Cu₂Sb₃(112̄0) (space group R3̄c), 14.0 Å thick film; DFT-PBEsol; E_surf: 0.62 J/m^2
Ga₃Al₄N₇ (space group C2/m), neutral Al-site vacancy (V_Al) (site 1 of 2), 42-atom simulation cell, with respect to the elemental phases; DFT (r2SCAN); defect formation enthalpy ΔHf: 7.64 eV
LiNiSO₄F (space group P1̄); r²SCAN+rVV10; maximum atom-resolved spin moment: 1.727 μ_B
VWPd₄(110) (space group P4/mmm), 7.7 Å thick film; DFT (r2SCAN); workfunction: 4.57 eV
Al5N3O3 (space group Pmm2), F substituting for O (2-fold site), 1 in 12; DFT (LDA) (remark: doubtful: it includes the strain energy of another functional's geometry); substitution energy E_sub: 1.61 eV
Mg2MnI6, neutral Mg vacancy in a sheet, 36-atom cell; hybrid DFT (HSE06); computed largest energy gap near the Fermi level: 3.183 eV; computed E_gap (HOMO-LUMO): 0.096 eV; total spin moment per cell: 18 μ_B; maximum atom-resolved spin moment: 4.693 μ_B
Pd₆InBi₂, (101̄0) thin film, around 13 Å in thickness, indices relative to the ordered structure's axes, outermost Pd exchanged for Zn; DFT-PBEsol; computed VBM–CBM gap: 0.00 eV
Mo3Ge2Si4 (space group I4/mmm); PET-OMat-S (machine-learned potential); incompressibility: 185 GPa
Al₆PAs₃Sb₂ (space group P3m1), neutral Al-site vacancy (V_Al) (site 5 of 6), 48-atom simulation cell, with respect to the elemental phases; DFT (r2SCAN) (remark: doubtful); defect formation enthalpy ΔHf: 3.49 eV
BaCoO3 (space group Cmcm); DFT-PBEsol; net magnetic moment μ: 0.21 μB/atom
SiSbSe₃ (space group R3̄), free-standing 2D crystal, 2-layer slab; PBEsol+D3; conduction band minimum below the vacuum level: 4.41 eV
CsCl-type PdIn; DFT (LDA); D(E) averaged from about 0.4 eV below to about 0.4 eV above EF: 0.353 states/eV per atom
HoSI (space group Pmmn), sheet, 1 layer; HSE06+D3(BJ); net magnetic moment μ: 1.33 μB/atom
hexagonal YInO₃ (space group P6₃cm), Hf replacing Y (Hf_Y) (site 2 of 2), 1-in-6 replacement; DFT-PBEsol; substitution energy E_sub: 0.78 eV
LiVF6 (space group C2/m); hybrid DFT (HSE06); computed VBM–CBM gap: 5.03 eV
Ca₂AgO₆I (space group R3); hybrid DFT (HSE06); computed E_gap (HOMO-LUMO): 2.865 eV
Fe₃Sn, (101̄0) thin film, about 9 Å thick, with gallium in place of the outermost tin; HSE03; computed VBM–CBM gap: 0.00 eV
Co₆BGe₂ (space group P6̄2m); HLE17; D(E) averaged from about 0.4 eV below to about 0.4 eV above EF: 0.872 states/eV per atom; degree of spin polarisation around EF: -71.54 %; maximum atom-resolved spin moment: 1.271 μ_B
MgCuAgTiS₄ (space group I4̄); DFT (r2SCAN); hole effective mass mh* harmonically averaged over directions: 1.347 mₑ; Hill-averaged shear modulus GH: 17.40 GPa; VRH Young's modulus: 48.16 GPa; elastic constant C11: 86.01 GPa; elastic constant C12: 59.07 GPa; elastic constant C13: 62.51 GPa
Y₅Ge₃ (space group P6₃/mcm), Sc replacing Ge (Sc_Ge), x_Sc = 8.33%; r²SCAN+SOC; D(E) averaged from about 0.4 eV below to about 0.4 eV above EF: 0.703 states/eV per atom
SrNi₄In₂(101) (space group I4/mcm), 5.5 Å thick film; r²SCAN+rVV10; D(E) averaged from about 0.2 eV below to about 0.2 eV above EF: 0.815 states/eV per atom
Ta₂RuFe₃ (space group P6₃/mmc), neutral Ta-on-Ru antisite defect (Ta_Ru), 36-atom simulation cell, with respect to the elemental phases; hybrid DFT (HSE06) (remark: doubtful: it includes the strain energy of another functional's geometry); defect formation enthalpy ΔHf: 0.92 eV
Ca2LaAg2Ge2, (11-20) film, about 11 Å thick (on the ordered crystal's own axes); vdW-DF-cx; D(E) averaged from about 0.2 eV below to about 0.2 eV above EF: 0.483 states/eV per atom
AgCuAl3 (space group P-3m1), (10-10) surface, 11.0 Å film; DFT-PBEsol (remark: doubtful); D(E) averaged from about 0.2 eV below to about 0.2 eV above EF: 0.383 states/eV per atom
Ag₃Ga₂Al₆ (space group R3̄m), neutral N in an interstitial position (Nᵢ), 44-atom simulation cell, with respect to the elemental phases; DFT-PBEsol; defect formation enthalpy ΔHf: -1.35 eV
Pd₃Au₁₂In (space group P4/mmm), neutral In-on-Pd antisite defect (In_Pd) (site 1 of 2), 32-atom simulation cell, with respect to the elemental phases; hybrid DFT (HSE06) (remark: doubtful: it includes the strain energy of another functional's geometry); defect formation enthalpy ΔHf: -0.12 eV
CsSrN9 (space group C2/c), neutral Sr vacancy, 44-atom cell; DFT-PBEsol; total spin moment per cell: 2 μ_B; maximum atom-resolved spin moment: 0.134 μ_B
ZrTi₃Fe₄ (space group P4/mmm); hybrid DFT (HSE06) (remark: doubtful); D(E) averaged from about 0.4 eV below to about 0.4 eV above EF: 0.159 states/eV per atom
TiMo₃Ga₂C₂(112̄0) (space group P3m1), 6.1 Å thick film; DFT-PBEsol; D(E) averaged from about 0.2 eV below to about 0.2 eV above EF: 0.788 states/eV per atom
BSb (space group P4₂/mnm); hybrid DFT (HSE06); CBM effective mass: 0.34 mₑ
Ga8P6AsSb (space group Amm2), neutral P vacancy (site 2 of 3), 32-atom cell, from the pure elements; r²SCAN+rVV10; defect formation enthalpy ΔHf: 4.04 eV
Ca₂Pt₃InGa₄ (space group C222), Zn replacing Ga (Zn_Ga) (site 1 of 3), 1-in-12 replacement; DFT (r2SCAN); a: 5.948 Å; lattice parameter b: 5.972 Å; cell parameter along the c axis: 10.99 Å; doped-site bond distance d_avg, averaged over the 4 nearest neighbours: 2.559 Å; relative variation of the volume per atom: -0.158 %